First-principles data

| Compound | Space group | System | Functional | Remark | Result |
|---|---|---|---|---|---|
| Fe$_{7}$Ni$_{2}$ intermetallic | - | thin (0001)-oriented layer, approx. thickness: 7 Å, orientation: {111} (parent cubic basis), substitution: Co for outermost Fe | DFT-LDA | - | electronic density of states near the Fermi level (within about 0.2 eV) 1.278 states/eV per atom; near-E$_{F}$ spin polarization -49.67 %; max. atomic spin moment m$_{s}$ 2.581 Bohr magnetons |
| Sc$_{5}$SbSe$_{5}$ | - | thin (100)-oriented layer, thickness ≈ 12 Å, indices referred to the ordered cell | r2SCAN meta-GGA | - | electronic density of states near the Fermi level (within about 0.2 eV) 0.474 states/eV per atom |
| Ru$_{3}$Co intermetallic | P6$_{3}$/mmc | - | DFT (PBEsol) | - | electronic density of states near the Fermi level (within about 0.2 eV) 0.931 states/eV per atom |
| MgZn2 | C2/c | - | DFT (PBEsol) | - | electronic density of states near the Fermi level (within about 0.2 eV) 0.256 states/eV per atom |
| AuZn$_{5}$ intermetallic | P2$_{1}$/m | (100) surface, slab thickness = 7.7 Å | optB88-vdW | - | electronic density of states near the Fermi level (within about 0.2 eV) 0.328 states/eV per atom |
| Ag$_{5}$Cu$_{4}$ intermetallic | P$\bar{3}$m1 | (10$\bar{1}$0) surface, slab thickness = 9.6 Å | r2SCAN meta-GGA | - | electronic density of states near the Fermi level (within about 0.2 eV) 0.266 states/eV per atom |
| ordered Hf$_{0.2}$Zr$_{0.4}$Ti$_{0.4}$N | Immm | - | DFT (PBEsol) | - | electronic density of states near the Fermi level (within about 0.2 eV) 0.393 states/eV per atom; G$_{VRH}$ 171.2 GPa; E$_{VRH}$ 425.7 GPa; VRH Poisson's ratio 0.243; polycrystalline P-wave velocity 7.896 km s⁻¹; polycrystalline transverse sound velocity 4.600 km s⁻¹ |
| Fe$_{4}$ZnGa intermetallic | C2/m | - | DFT (PBEsol) | - | electronic density of states near the Fermi level (within about 0.2 eV) 0.449 states/eV per atom; near-E$_{F}$ spin polarization 11.44 %; max. atomic spin moment m$_{s}$ 2.262 Bohr magnetons |
| Rh$_{2}$ZnSn$_{4}$ intermetallic | R$\bar{3}$m | (10$\bar{1}$1) surface, slab thickness = 11.1 Å | DFT (PBEsol) | doubtful | electronic density of states near the Fermi level (within about 0.2 eV) 0.552 states/eV per atom |
| TaW$_{2}$ intermetallic | C2/m | (001) surface, slab thickness = 6.1 Å | r2SCAN meta-GGA | - | electronic density of states near the Fermi level (within about 0.2 eV) 0.718 states/eV per atom |
| Y2ZnIn | P4/mmm | (110) surface, 10.1 Å film | HSE06 hybrid DFT | - | electronic density of states near the Fermi level (within about 0.2 eV) 0.697 states/eV per atom |
| MnFeAl$_{2}$ intermetallic | - | thin (110)-oriented layer, ca. 8 Å thick, outermost aluminum exchanged for vanadium | DFT (PBEsol) | doubtful | electronic density of states near the Fermi level (within about 0.2 eV) 1.156 states/eV per atom; near-E$_{F}$ spin polarization -33.26 %; max. atomic spin moment m$_{s}$ 2.685 Bohr magnetons |
| Y2InP | R-3m | - | HISS | - | electronic density of states near the Fermi level (within about 0.2 eV) 0.344 states/eV per atom; mean Fermi speed 6.842 10⁵ m/s |
| gold silver germanide (Au$_{6}$Ag$_{5}$Ge) | C2/m | (010) surface, slab thickness = 4.3 Å | HSE06 hybrid DFT | - | electronic density of states near the Fermi level (within about 0.2 eV) 0.309 states/eV per atom |
| BaSrMgPd intermetallic | R3m | (11$\bar{2}$0) surface, slab thickness = 4.6 Å | AM05 | - | electronic density of states near the Fermi level (within about 0.2 eV) 0.412 states/eV per atom |
| ZrTa2NbN4 | P-6m2 | - | HISS | - | electronic density of states near the Fermi level (within about 0.2 eV) 0.177 states/eV per atom |